Calculated properties

amorphous InGaZnO_x (In/Ga/Zn molar ratio 1/3/6), O atom (bonded to 1 In, 2 Ga and 1 Zn; 3.97 Å from the defect) at interstitial H (charge +1; as a hydroxyl; nearest metals Zn at 2.4 Å, Zn at 2.4 Å, Zn at 2.5 Å, In at 2.8 Å and Ga at 2.8 Å) by DFT (r2SCAN) (remark: such values missed their lab check; a learned potential made the glass; includes a lasting rearrangement of the glass) -> oxygen-17 quadrupolar coupling C_Q -1.96 MHz, quadrupolar asymmetry parameter ηQ 0.89
polar orthorhombic (Pca21) ZrO₂, (101) orientation, -1% biaxial strain, uniform P reversal, polar ↔ spacer layer exchange by r2SCAN+rVV10 (remark: not checked against measurements; another path to the same state is lower) -> ferroelectric switching energy barrier 60.0 meV per formula unit
cuprite (Cu₂O), Na_Cu–Zn_Cu complex, lowest formation energy configuration for each q by HSEsol (remark: not checked against measurements) -> relaxation volume in charge state -1 with the Fermi level at the valence band maximum 5.4 Å^3, V_rel (q = -1, EF = CBM) 1.8 Å^3, min. slope of formation energy vs. (001) biaxial tensile strain across orientational variants of the defect, q = -1, EF = VBM -19 meV/%, largest (most positive) strain derivative of the formation energy among defect orientations, (001) biaxial tension, charge state -1, Fermi level at the valence band maximum -7 meV/%, dE_f/dε for uniaxial stress ∥ [110] (ε > 0 in tension, q = -1, EF = E_VBM, min. over orientations) -17 meV/%, max. dE_f/dε over orientations (uniaxial stress ∥ [110], tensile ε > 0, q = -1, EF = E_VBM) 5 meV/%
gaseous TeO2(OH), name: hydroxodioxotellurium by binary-encounter-Bethe (BEB) theory on Hartree-Fock orbitals with an ωB97M-V threshold (remark: this method missed its lab check) -> peak total electron-impact ionisation cross-section 7.85 Å²
Al vacancy in the interfacial region of pseudomorphic Al₀.₂₅Ga₀.₇₅N on GaN(0001), d = 3.5 Å into Al₀.₂₅Ga₀.₇₅N from interface 2, (0001̄) N-face of GaN abutting Al₀.₂₅Ga₀.₇₅N, NN: 4 N by TASK (remark: one site in one model; the defect moves or rebonds away from this site; the same calculation in HSE06 missed its lab check) -> thermodynamic charge transition level ε(+3/0) referenced to the GaN valence band maximum 0.08 eV
reactant complex of the gas-phase silylation Sc(N(CH3)2)3 + Si2H6 → Sc(N(CH3)2)2(SiH3) + SiH3N(CH3)2, calculated as a singlet by PW6B95-D3(BJ)//ωB97X-D3(BJ) (remark: not checked against measurements) -> enthalpy relative to the separated reactants at 298 K -44.6 kJ/mol
cubic GaP, Si_Ga–Si_Ga complex, charge +1, spin 1/2, about C2v symmetry, nucleus: Ga with 4 P at 2.36 to 2.37 Å, 6.69 Å from the atom with the most spin, mean of 2 alike by r2SCAN on HSE06 geometries (remark: the isotropic part lacks core polarization; in a test radical the isotropic part was over 25% off the all-electron value) -> A_iso(⁶⁹Ga) 10.6 MHz, ⁶⁹Ga anisotropic hyperfine parameter b (A∥ = a + 2b) 0.21 MHz
hydroxylated α-cristobalite SiO₂(101) (single silanols, 4.9 OH/nm²), band of the C-H stretch of CH bonded to two C and O (one mode per cell) at the reacting site after the step O-SiMe3* + AlMe2(OiPr) → O-AlMe(OiPr)* + SiMe4 (earlier: SiMe3(NMe2) binds at O-H and loses NMe2 as HNMe2), 1.6 nm² supercell by DFT-PBEsol (remark: the product may have lower forms) -> average length of the stretching bonds 1.112 Å